First-principles data

formula & symmetry & case & method & remark & result \\
\hline
BiAs3S6 & P21/m & - & HSE06+SOC & - & Seebeck coefficient at zero doping and 600 K with 1/τ(E) ∝ DOS(E) -823 μV K⁻¹; Seebeck coefficient at zero doping and 900 K with 1/τ(E) ∝ DOS(E) -576 μV K⁻¹ \\
ordered Mg$_{0.5}$Cd$_{0.5}$Te & P-4m2, tetragonal & free carriers (electrons) & HSE06+SOC & - & maximum PF/τ at 600 K with a Seebeck coefficient of at least 100 μV/K in magnitude 4.2 ×10¹⁰ W/(m K² s); maximum PF/τ at 900 K with a Seebeck coefficient of at least 100 μV/K in magnitude 8.7 ×10¹⁰ W/(m K² s) \\
In4SiS4 & Cc & electrons & r2SCAN+SOC & The undoped crystal's own electrons and holes change the coefficient by 10 μV/K or more up to 10¹⁸ per cm³ at 900 K, and the second set's often at heavier doping and lower temperature too. Those values hang on the gap, and on giving electrons and holes the same relaxation time. r2SCAN usually makes a gap too narrow. HSE06 gives these bands a gap of 1.18 eV & S (900 K, doping 1e+18 cm⁻³) -400 μV K⁻¹; S (900 K, doping 1e+19 cm⁻³) -490 μV K⁻¹; S (900 K, doping 1e+20 cm⁻³) -298 μV K⁻¹; S (900 K, doping 1e+21 cm⁻³) -105 μV K⁻¹ \\
Mn1 O6 Sn2 Zn1 & R3, rhombohedral & - & r2SCAN+U & - & gravimetric heat capacity at constant volume (298 K) 0.429 kJ/(kg K) \\
Al11 N1 O15 & P1, triclinic & - & r2SCAN & - & square of the largest thickness-shear coupling factor k 0.5 %; maximum effective transverse piezoelectric coefficient e$_{31}$,f 0.25 C/m2; maximum harvesting FOM (e$_{31}$,f)²/(ε_0ε_r) 0.8 GPa \\
Bi1 O4 Te1 & C2, monoclinic & T/K = 300 & r2SCAN & - & median mean free path of heat carriers 4.0 nm; κ-weighted median phonon speed 1.6 km/s; median phonon lifetime (heat-carrying modes) 3.0 ps \\
La1 P2 Ru2 & I4/mmm, tetragonal & - & r2SCAN & - & plasma frequency 4.4 eV; rms Fermi velocity √⟨v_F²⟩ 0.49 ×10⁶ m/s; electron–phonon coupling-weighted log-average phonon energy ħω_log 14 meV; λ-weighted rms phonon frequency √⟨ω²⟩ 21 meV; λ⟨ω²⟩ 310 meV²; phonon energy ħω where cumulative λ(ω) reaches λ/2 11 meV \\
Ag1 In1 Mn1 Te3 & Cm, monoclinic & - & r2SCAN+rVV10 & - & mean vibrational wavenumber of the Ag sublattice 79 cm-1; mean vibrational wavenumber of the Mn sublattice 155 cm-1; mean vibrational wavenumber of the In sublattice 114 cm-1; mean vibrational wavenumber of the Te sublattice 105 cm-1 \\
Cd1 Cu1 F4 & I4/mcm, tetragonal & - & r2SCAN & - & rms atomic displacement of copper per Cartesian direction at 0 K 0.043 Å; rms atomic displacement of cadmium per Cartesian direction at 0 K 0.037 Å; rms atomic displacement of fluorine per Cartesian direction at 0 K 0.063 Å \\
SrWN3 & C2/m & - & r2SCAN & - & gravimetric heat capacity at constant volume (298 K) 0.296 kJ/(kg K) \\
Cu1 O6 Se2 Sr1 & C2/c, monoclinic & T/K = 600 & r2SCAN & - & κ-weighted median phonon group velocity for transport along the least conductive direction 1.3 km/s; median relaxation time τ of the heat carriers in the most thermally resistive direction 4.0 ps \\
Li2ZnGeS4 & Pc & at 600 K & r2SCAN & - & lattice contribution to the thermal conductivity along a within one grain of size 100 nm 2.7 W/mK; b-axis lattice thermal conductivity of a single 100 nm grain 2.2 W/mK; lattice thermal conductivity along the c axis within a single 100 nm grain 2.3 W/mK \\
3R-MoS$_2$ & - & XPS Mo 3d5/2 signal & HSE06 & - & E$_B$ measured from E$_{VBM}$ 227.48 eV \\
Y2TiVO6 & P21/c & at 600 K & r2SCAN+U & - & lattice contribution to the thermal conductivity along a within one grain of size 100 nm 2.4 W/mK; b-axis lattice thermal conductivity of a single 100 nm grain 2.5 W/mK; lattice thermal conductivity along the c axis within a single 100 nm grain 2.2 W/mK \\
ordered Sb$_2$Se$_{1.5}$S$_{1.5}$ & P2$_1$/m, monoclinic & - & r2SCAN+SOC & The undoped crystal's own electrons and holes change the coefficient by 10 μV/K or more up to 10¹⁸ per cm³ at 900 K, and the second set's often at heavier doping and lower temperature too. Those values hang on the gap, and on giving electrons and holes the same relaxation time. r2SCAN usually makes a gap too narrow. HSE06 gives these bands a gap of 1.47 eV & intrinsic charge-carrier density (n$_i$, 600 K) 2.1e+15 cm^-3; intrinsic charge-carrier density (n$_i$, 900 K) 1.7e+17 cm^-3 \\
Ba5 Bi2 O1 Se1 & P4/mmm, tetragonal & p-type transport & HSE06+SOC & - & S (900 K, doping 1e+18 cm⁻³) 188 μV K⁻¹; S (900 K, doping 1e+19 cm⁻³) 251 μV K⁻¹; S (900 K, doping 1e+20 cm⁻³) 95 μV K⁻¹ \\